Computed values

[DFT-PBEsol] TaW2Ga4 in C2/m, #12: density of electronic states g(E) within roughly 0.4 eV on either side of the Fermi level = 0.470 states/eV per atom
[DFT-r2SCAN] ScZr4Se8 in R-3m, neutral C interstitial, 26-atom cell: maximum host-atom displacement = 0.935 Å
[DFT-r2SCAN] Cs2TlSb(010) surface in P21/m, #11, 7.1 Å thick film: E_vac − E_CBM = 1.71 eV
[DFT-HSE06] PdSnS in Pca21, neutral S-on-Pd antisite, 24-atom cell: calculated largest gap near E_F = 0.429 eV, calculated E_LUMO − E_HOMO = 0.429 eV
[r2SCAN+SOC] Hf3Zr6N(110) surface in Cmc21, #36, 8.3 Å thick film: workfunction = 3.59 eV
[DFT-r2SCAN] IrPtGe2(001) surface in P21/m, #11, 12.4 Å thick film: density of electronic states g(E) within roughly 0.2 eV on either side of the Fermi level = 0.359 states/eV per atom
[DFT-r2SCAN] Pt in P63/mmc, (10-11) surface, 8.6 Å film: workfunction = 5.57 eV; vs experiment: Pt (Fm-3m): work function = 5.6 eV (before Cs adsorption)
[PET-MAD-S 1.6 (machine-learned potential)] V3Rh2 in I4/mmm, #139: E_f = -0.36 eV atom⁻¹
[HISS+SOC] V2WRh(110) surface in P4/mmm, #123, 4.3 Å thick film: density of electronic states g(E) within roughly 0.2 eV on either side of the Fermi level = 0.540 states/eV per atom
[TASK] alpha-LiMgN(110) surface in F-43m, #216, 3.5 Å thick film: E_vac − E_CBM = 0.74 eV
[DFT (LDA)] RuRhNiAl3 in P4mm, #99, lead incorporated on the aluminum sublattice (PbAl) (next to 6 Al, 4 Ni and 4 Ru), x_Pb = 16.7%: density of electronic states g(E) within roughly 0.4 eV on either side of the Fermi level = 0.365 states/eV per atom
[HISS+SOC] TlCu3Se2 in C2/m, #12: calculated smallest direct gap = 1.282 eV
[DFT-HSE06] Pb5Sn2S5Se2 in Cm, #8, gallium incorporated on the lead sublattice (GaPb) (site 1 of 5), substituted fraction x = 1/15: substitution energy E_sub = 0.93 eV
[DFT-HSE06] WSeTe in Pmmn, #59: calculated smallest direct gap = 1.328 eV
[optB88-vdW] Nb4GaGe in P4/mcc, #124 (remark: doubtful: it includes the strain energy of another functional's geometry): E_f = -0.23 eV atom⁻¹
[DFT-HSE06] NaTbS2(11-20) surface in R-3m, #166, 7.9 Å thick film: calculated E_g = 3.23 eV
[DFT (LDA)] BaI4 in P-1, (010) surface, 15.7 Å film: E_vac − E_CBM = 4.49 eV
[DFT-PBEsol] SrAu2SnS4(100) surface in I222, #23, 12.9 Å thick film: E_vac − E_VBM = 5.62 eV
[HISS] Cd4ZnSSe4 in R3m, (11-20) surface, 8.4 Å film: calculated E_g = 2.74 eV
[SCAN+rVV10] ScPt2In in P4/mmm, (110) surface, 17.0 Å film (remark: doubtful: it includes the strain energy of another functional's geometry): surface energy = 1.16 J m-2
[DFT-PBEsol] CrCo5, (100)-oriented slab, t_film ≈ 7 Å, surface ∥ parent {110}_cubic, outermost Co → Fe (remark: doubtful): density of electronic states g(E) within roughly 0.2 eV on either side of the Fermi level = 1.326 states/eV per atom, spin polarisation near the Fermi level = -45.16 %, max. atomic spin moment m_s = 2.515 μ_B
[rev-vdW-DF2] Al3N2As in P3m1, #156, neutral lithium in an interstitial position (Li_i), relative to the pure elements, supercell of 36 atoms (remark: doubtful: it includes the strain energy of another functional's geometry): defect formation energy = 0.14 eV
[DFT-HSE06] KRhO2 in R-3m, #166: calculated largest gap near E_F = 3.302 eV, calculated E_LUMO − E_HOMO = 3.302 eV
[DFT-PBEsol] Pb4GeTe5 in C2/m, #12, neutral vacant tellurium site (VTe) (site 2 of 3), relative to the pure elements, supercell of 30 atoms: defect formation energy = 2.03 eV